DFT results

With r2SCAN with HSE06 band edges, we obtain for Ba replacing K (Ba_K) in K2LiAlP2 (Ibam) (at the defect's most favorable μ limit) (remark: further charges may be stable) a formation energy with Fermi level at valence band top (charge +1) of -1.02 eV, a formation energy with Fermi level at valence band top (charge 0) of 1.30 eV and a formation energy with Fermi level at valence band top (charge -1) of 4.17 eV. With r2SCAN with HSE06 band edges, we obtain for Li vacancy in Li4TaNb3O12 (R3) (site 3a at 0 0 0.25, in the growth that favours it most) a formation energy with Fermi level at valence band top (charge +2) of 0.24 eV and a formation energy with Fermi level at valence band top (charge -1) of 3.14 eV. With r2SCAN with HSE06 band edges, we obtain for interstitial H in Ca2GeO4 (Pnma) (in the growth that favours it most) a formation energy with Fermi level at valence band top (charge +1) of -2.06 eV and a formation energy with Fermi level at valence band top (charge -1) of 5.91 eV. Calculations on Li on Hg's site in MgHg3Se4 (P-43m) (in the growth that favours it most) with r2SCAN+rVV10 with HSE06 band edges yield a formation energy with Fermi level at valence band top (charge +1) of 0.84 eV, a formation energy with Fermi level at valence band top (charge 0) of 0.81 eV and a formation energy with Fermi level at valence band top (charge -1) of 0.83 eV. Calculations on Se vacancy in SrCa2Se3 (P-3m1) (site 1b at 0 0 0.5, in the growth that favours it most) with r2SCAN+rVV10 with HSE06 band edges (remark: further charges may be stable) yield a formation energy with Fermi level at valence band top (charge +2) of -3.26 eV, a formation energy with Fermi level at valence band top (charge +1) of -1.89 eV and a formation energy with Fermi level at valence band top (charge 0) of 0.51 eV. Calculations on Al replacing Mg (Al_Mg) in BaMg5As4 (P-3m1) (2d position, fractional coordinates 1/3, 2/3, 0.21, growth conditions that best promote this defect) with r2SCAN with HSE06 band edges yield a formation energy with Fermi level at valence band top (charge +1) of -0.79 eV and a formation energy with Fermi level at valence band top (charge 0) of 0.57 eV. Calculations on N replacing O (N_O) in BaZnP2O7 (P-1) (2i site at (0.27, 0.63, 0.09), under the growth conditions most favorable for the defect) with r2SCAN with HSE06 band edges yield a formation energy with Fermi level at valence band top (charge +1) of 1.74 eV, a formation energy with Fermi level at valence band top (charge 0) of 2.22 eV and a formation energy with Fermi level at valence band top (charge -1) of 4.59 eV. Calculations on a vacant Te site (Va_Te) in HgCd3Te4 (I-42m) (at the defect's most favorable μ limit) with r2SCAN+rVV10 with HSE06 band edges (remark: further charges may be stable) yield a formation energy with Fermi level at valence band top (charge +2) of 0.81 eV and a formation energy with Fermi level at valence band top (charge 0) of 1.77 eV. Calculations on interstitial Ba in BaV8O21 (P-1) (in the growth that favours it most) with r2SCAN with HSE06 band edges (remark: further charges may be stable) yield a formation energy with Fermi level at valence band top (charge +2) of -4.40 eV, a formation energy with Fermi level at valence band top (charge +1) of -2.17 eV and a formation energy with Fermi level at valence band top (charge 0) of 0.20 eV. With r2SCAN with HSE06 band edges, we obtain for H at an interstitial site (H_i) in BaAgSF (P4/nmm) (at the defect's most favorable μ limit) (remark: further charges may be stable) a formation energy with Fermi level at valence band top (charge +1) of 0.40 eV and a formation energy with Fermi level at valence band top (charge -1) of 3.78 eV. Calculations on Ca on Pd's site in Ca2PdO4 (Pbam) (in equilibrium with the phases into which the crystal would decompose) with r2SCAN with HSE06 band edges (remark: further charges may be stable) yield a formation energy with Fermi level at valence band top (charge -1) of 3.98 eV and a formation energy with Fermi level at valence band top (charge -2) of 4.74 eV. Calculations on Ta on Ti's site in Ba2TiS4 (P21/m) (in the growth that favours it most) with r2SCAN+rVV10 with HSE06 band edges (remark: further charges may be stable) yield a formation energy with Fermi level at valence band top (charge +1) of -1.46 eV and a formation energy with Fermi level at valence band top (charge 0) of 1.23 eV. With r2SCAN with HSE06 band edges, we obtain for La replacing Ca (La_Ca) in Ca3Ga2N4 (C2/c) (Wyckoff site 8f, x = 0.12, y = 0.36, z = 0.54, optimal growth conditions for forming this defect) (remark: further charges may be stable) a formation energy with Fermi level at valence band top (charge +1) of -1.02 eV and a formation energy with Fermi level at valence band top (charge -1) of 5.49 eV. With r2SCAN with HSE06 band edges, we obtain for Fe on Zn's site in CdZn4Se5 (I-4m2) (site 4e at 0 0 0.39, in the growth that favours it most) a formation energy with Fermi level at valence band top (charge +1) of -0.46 eV, a formation energy with Fermi level at valence band top (charge 0) of 0.29 eV and a formation energy with Fermi level at valence band top (charge -1) of 2.65 eV. Calculations on Si on Ga's site in hexagonal Ga2S3 (P61) (site 6a at 0.02 0.36 0.66, in the growth that favours it most) with r2SCAN with HSE06 band edges yield a formation energy with Fermi level at valence band top (charge +1) of -0.76 eV, a formation energy with Fermi level at valence band top (charge -1) of 4.01 eV, a formation energy with Fermi level at valence band top (charge -2) of 7.56 eV and a formation energy with Fermi level at valence band top (charge -3) of 10.30 eV. With r2SCAN with HSE06 band edges, we obtain for interstitial H in AgCd2AlO4 (I-42m) (in equilibrium with the phases into which the crystal would decompose) a formation energy with Fermi level at valence band top (charge +1) of -0.53 eV and a formation energy with Fermi level at valence band top (charge 0) of 0.81 eV.